First-principles data

YNbSi(1 0 0) surface (space group P4/nmm), 13.9 Å thin film by r2SCAN+SOC => density of states within about 0.2 eV of the Fermi level 0.952 states/eV per atom
Sc4RuInGa2 (space group R-3m), neutral Ru vacancy, 32-atom cell by r²SCAN => mean outward shift of the defect site's first shell of neighbours -0.007 Å, largest shift of a host atom 0.036 Å
Al2Ga4P5As (space group P1) by GGA-PBEsol => electron effective mass 0.37 electron masses
zirconium monosulfide (space group P4/nmm) by OFR2 => density of states within about 0.4 eV of the Fermi level 0.592 states/eV per atom
Sn4S7Te (space group Pm), neutral sulfur antisite on the tin site (site 1 of 4), relative to the pure elements, supercell of 24 atoms by r2SCAN+D3(BJ) => formation energy 2.74 eV
CoOsF6 (space group R-3) by r2SCANh => calculated gap between filled and empty levels 1.005 eV, largest spin moment on one atom 2.775 μB
SrPtO3(1 1 0) surface (space group Cmcm), 6.1 Å thin film by r²SCAN => surface energy 1.46 J/m²
CaCo2Sn2(1 0 0) surface (space group I4/mmm), 8.3 Å thin film by GGA-PBEsol => surface energy 1.08 J/m²